{"compound": "HfN2Ta", "space_group": "P-3m1", "system": "substitutional Ti impurity at the Hf site, 1 in every 9 substituted", "method": "AM05", "near-Fermi-level density of states (DOS, window half-width ≈ 0.4 eV) [states/eV per atom]": 0.431}
{"compound": "Al2RhZr", "space_group": "P4/mmm", "system": "substitutional In impurity at the Al site, 1 in every 16 substituted", "method": "HISS", "near-Fermi-level density of states (DOS, window half-width ≈ 0.4 eV) [states/eV per atom]": 0.421}
{"compound": "BaPtZn", "space_group": "P6_3/mmc", "system": "neutral vacancy on the Pt sublattice, 36-atom supercell", "method": "DFT-PBEsol", "near-Fermi-level density of states (DOS, window half-width ≈ 0.4 eV) [states/eV per atom]": 0.461}
{"compound": "hexagonal B2Ti", "system": "substitutional La impurity at the Ti site, 1 in every 8 substituted", "method": "DFT-PBEsol", "near-Fermi-level density of states (DOS, window half-width ≈ 0.4 eV) [states/eV per atom]": 0.176}